[transition-state theory on rev-vdW-DF2//r2SCAN+rVV10] amorphous SiO2 with 4.1 OH per nm², reaction O-[C4H12NSi]* + MoCl5 → O-MoCl4* + [C4H12NSi]Cl at a full inhibitor layer of bis(dimethylamino)dimethylsilane (bound by SiMe2(NMe2)2 + H* → SiC4H12N* + C2H7N; 2.1 per nm²), less one molecule per cell,, 1.45 nm² cell, gas at 10 Pa (remark: not checked against measurements; one patch of a glass that a learned potential made; the reference layer relaxed to a lower form; the slab has a lower form; with estimated vibrations): log10 of the rate constant of the reaction from the adsorbed state in s⁻¹ (400 °C) = -3.7